Simulation summary

*BH₂OC(CF₃)(CHC(CF₃)(O)) dissociation to *hfac + *BH₂ on Ru(0001), hfac: hexafluoroacetylacetonate | RPBE//rev-vdW-DF2 (remark: not checked against measurements) | energy of reaction with all species adsorbed separately: 0.34 eV
bare Mo(110), Cl atom (bonded to Si, and to Mo of the surface; one of 4 alike) of intact adsorbed Si2Cl6, coverage 0.89 per nm² | RPBE ΔSCF on r²SCAN+rVV10 geometries (remark: not checked against measurements; at best metastable, as a reacted form is lower) | Cl 2p3/2 CLS vs. Si-bonded Cl in gas-phase Si₂Cl₆ (WF of the adsorbate-free surface added): -1.41 eV
lone V atom on a substrate-free h-BN monolayer having a single vacancy at an N site | r²SCAN+rVV10 (remark: not checked against measurements; the top is a crossing of two electronic states; a trap on the path costs more to leave; from below, a trap on the path costs more to leave; assumes that the spin changes freely; leaving the opening costs more) | out-of-plane diffusion barrier across the sheet from the top side, from the landing site: 1.73 eV | through-sheet diffusion barrier from below, starting at the landing site: 1.73 eV
trisilylamine adsorbed on bare θ-TaN(0001), ending in Ta, coverage 1.12 per nm², intact | vdW-DF2 (remark: the surface is metastable, as it has a lower form; at best metastable, as a reacted form is lower in r2SCAN+rVV10) | shortest adsorbate–surface N–Ta distance: 2.27 Å
two-atom system of uncharged As and Au in free space, lowest electronic state found, classical scattering by the repulsive part of the potential, by centre-of-mass energy | scalar-relativistic Hartree-Fock (remark: not checked against measurements) | MTCS at 100 eV: 4.85 Å² | MTCS at 300 eV: 3.18 Å² | MTCS at 1000 eV: 1.80 Å² | MTCS at 3000 eV: 0.994 Å²
native-oxide model for ruthenium consisting of a disordered RuO₂ layer on Ru(0001) with 3.8 OH per square nanometre, reaction O-H* + Hf(NMe2)4 → O-Hf(NMe2)3* + HNMe2 (Hf(NMe2)4 = tetrakis(dimethylamido)hafnium), 1.57 nm² cell | RPBE//r²SCAN+rVV10 (remark: not checked against measurements; its electronic state is in doubt; one patch of a glass that a learned potential made) | reaction energy from the separated reactants to the adsorbed products: -0.50 eV | reaction energy between isolated reactants and isolated products: -1.03 eV | gaseous product desorption energy: -0.54 eV
gaseous (SiMeCl2)2⁻, doublet, anion of: 1,1,2,2-tetrachloro-1,2-dimethyldisilane | ωB97X-D3(BJ) | lowest Hirshfeld spin population on a single Cl atom: 0.03 | maximum Hirshfeld spin population ρs(Cl): 0.12
bare CoSi2(111), ending in a Si-Co-Si trilayer, surface Si atom (bonded to 3 Co and 3 Si, and to O of the adsorbate; 0.1 Å below the adsorbate-free surface's top heavy atom) beside intact adsorbed H2O, coverage 0.91 per nm² | r²SCAN+rVV10 | shortest Si-Co bond distance: 2.25 Å | Si-Co bond length (max): 2.26 Å | length of the shortest silicon–silicon bond: 2.55 Å | Si-Si bond length (max): 2.58 Å | silicon–oxygen bond distance to the adsorbate: 1.99 Å